Within DFT-PBEsol, Ca3MgC6 [Pm] is found to have a CBM effective mass of 0.83 m₀.
Within DFT-PBEsol, Na2AsF5 [I4mm] is found to have a CBM effective mass of 1.09 m₀.
Within mBEEF, BaGaPO [P3m1] is found to have a CBM effective mass of 0.16 m₀.
LiCdCl3 [Pm-3m] was studied in DFT-r2SCAN, where its CBM effective mass equals 0.28 m₀.
HgGa4As4S [R3m] was studied in r2SCAN+D3(BJ), where its CBM effective mass equals 0.06 m₀.
Within DFT-r2SCAN, Pb4Sn2S2Te3Se [C2] (remark: doubtful) is found to have a CBM effective mass of 0.16 m₀.
Within SCAN+rVV10, Cs2Ag2SeTe [P-6m2] (remark: doubtful: the gap is so narrow that the bands may be inverted) is found to have a CBM effective mass of 0.08 m₀.
Li2SrS2 [P-3m1] was studied in WC, where its CBM effective mass equals 0.62 m₀.
Within DFT-r2SCAN, ScTaO4 [C2/m] is found to have a CBM effective mass of 0.94 m₀.
Al4SbAsBi2 [I-4] was studied in WC, where its CBM effective mass equals 0.04 m₀.
Within DFT-r2SCAN, Y2SiC2N6 [C2/m] is found to have a CBM effective mass of 1.12 m₀.
Within DFT-r2SCAN, KNaTe [P-62m] is found to have a CBM effective mass of 0.24 m₀.
Within TASK, Cd3SbBr2Cl [Pm] is found to have a CBM effective mass of 0.25 m₀.
Within HISS, Sc2Cu2S2TeSe [Cm] is found to have a CBM effective mass of 1.15 m₀.
Within DFT-HSE06, KBr2Cl [R-3m] is found to have a CBM effective mass of 0.86 m₀.
ordered MgS0.8Se0.2 [R3m] was studied in mTASK, where its CBM effective mass equals 0.43 m₀.
BaSrMgMoO6 [F-43m] was studied in DFT-HSE06, where its CBM effective mass equals 1.06 m₀.
Within r2SCAN+D3(BJ)-ATM, Ba3La4Se9 [R3] is found to have a CBM effective mass of 1.21 m₀.
Within TPSS, ordered Na0.5Li0.5O [P-6m2] is found to have a CBM effective mass of 0.55 m₀.
RbLi2F3 [Immm] was studied in DFT-PBEsol, where its CBM effective mass equals 0.56 m₀.
GaAl2B2P5 [Imm2] was studied in BEEF-vdW, where its CBM effective mass equals 0.39 m₀.
Si2SeO3 [C2] was studied in TM, where its CBM effective mass equals 0.41 m₀.
Within DFT-r2SCAN, NaHgSbS4 [I-4] is found to have a CBM effective mass of 0.43 m₀.
Within OFR2, ordered Rb0.75K0.25H [Cmmm] (remark: doubtful) is found to have a CBM effective mass of 0.51 m₀.
MgZrIrIn [F-43m] was studied in DFT (LDA), where its CBM effective mass equals 1.06 m₀.
Within DFT-r2SCAN, In5Ga2P5As2 [R3m] is found to have a CBM effective mass of 0.07 m₀.
Within DFT (LDA), KInSiGeO6 [C2] is found to have a CBM effective mass of 0.38 m₀.
Zn2Hg2SSe2Te [Pmm2] was studied in DFT-HSE06, where its CBM effective mass equals 0.08 m₀.
Within r2SCAN+rVV10, LaTlSSe [P-6m2] is found to have a CBM effective mass of 1.03 m₀.
Within DFT-PBEsol, Cs2Hg3Ti2S8 [P-1] is found to have a CBM effective mass of 1.41 m₀.
Within DFT-HSE06, ordered Mg0.5Hg0.5Te [I-42d] is found to have a CBM effective mass of 0.12 m₀.
Within DFT (LDA), Na2AgI3 [Immm] is found to have a CBM effective mass of 0.23 m₀.